Q: What does PBE give for Al2BAs3 (P3m1)?
A: The calculated direct gap Eg,dir is 0.321 eV.

Task: estimate the PBE result for the (0001) surface of Li3Bi (P63/mmc) (8.5 Å film).
Answer: electron affinity 2.10 eV

Task: estimate the PBEsol result for Si2CGe (R3m).
Answer: N(E) within ~0.4 eV of EF 0.268 states/eV per atom

Task: estimate the LDA result for a sheet of ReSSe (R3m) (3 layers) (remark: doubtful).
Answer: WF 4.44 eV

Q: What does LAK give for VCrB4 (vanadium chromium boride) (Immm) (remark: doubtful: it includes the strain energy of another functional's geometry)?
A: The E_form is -0.42 eV atom⁻¹.

Q: What does HSE06@PBE give for Ga5AlN6 (gallium aluminum nitride) (P31m)?
A: The calculated direct gap Eg,dir is 3.337 eV.

Task: estimate the r²SCAN result for a (11-20)-oriented MgCdSSe surface (P3m1) (16.7-Å-thick slab).
Answer: electron affinity 3.94 eV

Q: What does r²SCAN give for the neutral Ge vacancy (V_Ge) (site 2 of 3) in SiGe (C2/m) (36-atom supercell, Ge-rich conditions)?
A: The formation energy E_f is 3.67 eV.